DFT results

amorphous InGaZnO4 of low density (4.75 g/cm³), In atom (bonded to 4 O; to 5 O without the defect; 2.59 Å from the defect) at an O vacancy holding two H (charge +2; as one H on metal and a hydroxyl; the missing O was bonded to 2 In, 1 Ga and 1 Zn; nearest metals Zn at 2.0 Å, Ga at 2.1 Å, In at 2.6 Å, In at 2.7 Å and Ga at 3.3 Å) by DFT-r2SCAN (remark: not checked against measurements; a learned potential made the glass; without the cell's charged background, about 0.2 eV higher per unit of positive charge; with the core hole its sign may differ) → initial-state In 1s binding-energy shift (relative to its element's mean in the defect-free film) 0.83 eV, initial-state In 1s binding-energy shift (relative to the same atom without the defect) 0.84 eV
gas-phase ligand exchange Ni(CH2CHCH2)Cp + AlCl3 → Ni(CH2CHCH2)Cl + AlCpCl2 by transition-state theory with Eckart tunneling on ωB97M-V//ωB97X-D3(BJ) (remark: not checked against measurements; in ωB97M-V at 300 °C it's limited by the products' separation, so only an upper bound; overstated, as the saddle lies below the reactants) → log10 of the reaction probability per collision (100 °C, high-pressure limit) -11.7, log10 of the reaction probability per collision (200 °C, high-pressure limit) -8.8, log10 of the reaction probability per collision (300 °C, high-pressure limit) -7.0, log10 of the reaction probability per collision (400 °C, high-pressure limit) -5.7
intermediate of the gas-phase protolysis Pt(MeCp)(CH3)3 + HCl → Pt(MeCp)(CH3)2Cl + CH4, singlet, of the bonds that change in the reaction only the original Pt-C and the new H-C are present by ωB97X-D3(BJ) → entropy at 298 K and 1 bar relative to the separated reactants -145.7 J/(mol K), Pt-H distance (additional bond between the two reactants) 1.91 Å, Pt-H Mayer bond order (additional bond between the two reactants) 0.19, total Hirshfeld charge on the first reactant's atoms 0.59 e
aqueous cleavage of the B-N bond of B(NH2)(OH)-NHB(NH2)2 (a cluster model of boron nitride) by acid hydrolysis with H3O⁺, 3 additional explicit water molecules, 1 M etchant, associative mechanism by r2SCAN-D4/SMD//B3LYP-D4 (remark: this method missed its lab check) → Gibbs energy of the third intermediate relative to the separated reactants (adduct, 25 °C) -49.6 kJ/mol, Gibbs energy of the fourth transition state relative to the separated reactants (B-N breaks, 25 °C) -15.7 kJ/mol, Gibbs energy of the product complex relative to the separated reactants (25 °C) -39.0 kJ/mol
second intermediate species in Si–N bond rupture via H₃PO₄ attack on Si(NH₂)₃-NHSi(NH₂)₃ (a molecular model of silicon nitride) in water, 3 further explicit waters, etchant at 1 mol/L, associative path; at this point: adduct by B3LYP-D4/C-PCM → Si-N distance (bond to the leaving group) 2.019 Å, Si-O distance (new bond) 1.664 Å, angle between the new bond and the bond to the leaving group 85 degrees
CO adsorbed on Si0.5Ge0.5(100)-(2×1), with one Cl on each dimer atom, coverage 0.82 per nm², intact by r2SCAN+rVV10 (remark: one random arrangement of the alloy) → deformation energy of the surface 0.00 eV, deformation energy of the adsorbate 0.00 eV, interaction energy of the deformed adsorbate and surface -0.10 eV, nonlocal dispersion term of the adsorption energy -0.07 eV, zero-point energy change on adsorption 0.01 eV, highest harmonic wavenumber of the adsorbate 2190 cm-1
clean GaAs(001)-β2(2×4), reaction GaCH3(g) → GaCH3* (adsorption of a growth species), 2.55 nm² cell by HSE06-D3(BJ)//r2SCAN+rVV10 (remark: not checked against measurements; includes a rearrangement of the surface) → adsorption energy (negative if bound) -2.83 eV
gas-phase dissociative electron attachment e⁻ + S(OMe)2 → S(OMe)⁻ + OCH3 by B2GP-PLYP-D3(BJ)//ωB97X-D3(BJ) (remark: not checked against measurements) → thermochemical threshold energy at 0 K 1.07 eV